Computed values

crystal  case  theory  remark  segregation energy, E(Ti at this site) − E(Ti at film center) [eV per Ti]
unsupported 6-cation-layer (010) slab cleaved from ferroelectric o-ZrO<sub>2</sub> (Pca21)  polar axis c, 2×1 cell, bare, doped with 1 Ti for Zr per 54 Å² cell, dopants in the second cation layer  r2SCAN on r2SCAN+rVV10 geometries  the same calculation in r2SCAN+rVV10 missed its lab check  -0.317
vacuum-separated HfO<sub>2</sub> (111) slab containing 6 cation layers and constructed from the monoclinic structure (space group P21/c)  bare, doped with 1 Ti for Hf per 49 Å² cell, dopants in the second cation layer  one-shot HSE06 on r2SCAN+rVV10 orbitals and geometries  the same calculation in r2SCAN+rVV10 missed its lab check  -0.146
a free-standing (-111) film of 6 cation layers cut from monoclinic (P21/c) Hf0.5Zr0.5O2  Hf and Zr in alternate planes, with 2 H2O taken up on each face, doped with 1 Ti for Hf per 44 Å² cell, dopants in the second cation layer at the face with the higher vacuum level before doping  r2SCAN+rVV10  this method missed its lab check  -0.016